At the DD-PBE0 on HSE06 geometries level, a defect pair of magnesium replacing hafnium and titanium replacing hafnium (Mg_{Hf}–Ti_{Hf}) in monoclinic hafnia (charge -1, spin 1/2, about C1 symmetry, nucleus: O with 3 Hf at 2.03 to 2.16 Å, 2.9 Å from the atom with the most spin) (remark: this charge is never the stable one) shows a ¹⁷O Fermi contact term of -3.97 MHz, a ¹⁷O anisotropic HFCC A_aniso (A∥ = A_iso + 2A_aniso) of -4.82 MHz, a ¹⁷O quadrupolar coupling constant C_Q of -0.96 MHz and a Voronoi spin population of the atom of 0.026 electrons.